Fe4NiZnO8 in R3m (double counting: following, kelvin: 600) was studied in PBEsol+DMFT at 600 K, where its DMFT magnetic-ion character of the band-edge states (lesser of the two edge values, 0 if there is no gap or a broad band defines it) equals 42 %.